Simulation summary

compound	space group	system	functional	remark	volume [Å³/atom]
CuCo2VZr2	P1	-	PBEsol	-	14
VGe2	Pnma	-	HSE06	-	15
ZnMn3Ca4	Pmm2	-	r²SCAN	-	28
PdNb2	P4/nmm	-	SevenNet-l3i5 (machine-learned potential)	-	17
Ni2Mo3Nb4	P-3m1	-1.5% uniaxial strain along [1-100]	HSE06	-	15
Cu2TeS	Cmc21	-	optPBE-vdW	-	22
CaBaNH	P6_3mc	-	r²SCAN	-	19
ZnCo8Nb3	P3m1	-	HISS	doubtful: it relaxed to a cell whose proportions differ from the given one's by over 8%	14
C6H14Te5	C2	at 3 GPa	HSE06+D3	-	12
AlPd7	I4/mmm	-	SevenNet-l3i5 (machine-learned potential)	-	15
GaIn3As2Sb2	Amm2	-2% biaxial strain in the (010) plane	PBEsol	-	29
HgSrKSb	P-43m	-	LDA	-	30